Simulation summary

With LAK on r2SCAN geometries, we obtain for the 24 In atoms in amorphous InGaZnO4 of low density (5.24 g/cm³) (defect-free, quenched sample 2) (remark: such values missed their lab check, which had only other elements; a learned potential made the glass) a mean size of the quadrupole coupling C_Q of ¹¹⁵In (over all) of 206 MHz, a mean size of the quadrupole coupling C_Q of ¹¹⁵In (over the 3 bonded to 4 O) of 301 MHz, a mean size of the quadrupole coupling C_Q of ¹¹⁵In (over the 13 bonded to 5 O) of 219 MHz and a mean size of the quadrupole coupling C_Q of ¹¹⁵In (over the 7 bonded to 6 O) of 144 MHz.